{"formula": "V₂Si₄O₁₃", "sg": "C2, No. 5", "xc": "r2SCAN+U", "net spin moment [Bohr magnetons per atom]": 0.00}
{"formula": "Nb₂Sn₂O₇", "sg": "C2, No. 5", "xc": "r2SCAN meta-GGA", "net spin moment [Bohr magnetons per atom]": 0.00}
{"formula": "WB2O6", "sg": "Pmn21", "xc": "r2SCAN meta-GGA", "net spin moment [Bohr magnetons per atom]": 0.00}
{"formula": "ordered In₀.₅Al₀.₅Te", "sg": "I4/mcm, No. 140", "xc": "r2SCAN+rVV10", "net spin moment [Bohr magnetons per atom]": 0.00}
{"formula": "CsLa7As4Te2Se", "sg": "I-4m2", "xc": "r2SCAN+rVV10", "remark": "the magnetic order is undecided", "net spin moment [Bohr magnetons per atom]": 0.04}
{"formula": "BiAs₃O₆", "sg": "Pc, No. 7", "xc": "HSE06 hybrid DFT", "net spin moment [Bohr magnetons per atom]": 0.00}
{"formula": "α-cuprous tetrachloroaluminate", "xc": "HSE06 hybrid DFT", "net spin moment [Bohr magnetons per atom]": 0.00}
{"formula": "CuCo₇Zr₄", "sg": "R3̄m, No. 166", "xc": "r2SCAN meta-GGA", "net spin moment [Bohr magnetons per atom]": 0.56}
{"formula": "TlV3O8", "sg": "P2/c", "xc": "r2SCAN+rVV10", "net spin moment [Bohr magnetons per atom]": 0.00}
{"formula": "LaBaH₃O", "sg": "P4/nmm, No. 129", "xc": "r2SCAN+rVV10", "net spin moment [Bohr magnetons per atom]": 0.00}
{"formula": "IrRe₃ZrY", "sg": "P6₃mc, No. 186", "xc": "r2SCAN meta-GGA", "net spin moment [Bohr magnetons per atom]": 0.00}
{"formula": "AlAgSiO₄", "sg": "P6₃, No. 173", "xc": "HSE06 hybrid DFT", "net spin moment [Bohr magnetons per atom]": 0.00}
{"formula": "InMo₆Ta₆Mg₄GeC₉", "sg": "P1, No. 1", "xc": "r2SCAN meta-GGA", "net spin moment [Bohr magnetons per atom]": 0.00}
{"formula": "Hf₅Ge₃B", "sg": "P6₃/mcm, No. 193", "xc": "DFT (PBEsol)", "net spin moment [Bohr magnetons per atom]": 0.00}
{"formula": "Rh₂YB₂", "sg": "Fddd, No. 70", "xc": "r2SCAN meta-GGA", "net spin moment [Bohr magnetons per atom]": 0.00}
{"formula": "dipotassium monosulfide", "sg": "Fm3̄m, No. 225", "xc": "r2SCAN+rVV10", "net spin moment [Bohr magnetons per atom]": 0.00}